Computed values

At the evGW0@r2SCAN level, Li5InO4 (lithium indium oxide) (P2/m) shows a computed electronic band gap of 6.00 eV. At the PBEsol level, Mg2Cd2TeS3 (Pm) (remark: doubtful: it relaxed to a cell whose proportions differ from the given one's by over 8%) shows a formation enthalpy of -0.84 eV/atom. At the HISS level, MgCdZnTe2Se (C2) shows a computed Eg (direct) of 2.472 eV. At the LAK level, ScPtAs (scandium platinum arsenide) (F-43m) shows a formation enthalpy of -1.20 eV/atom.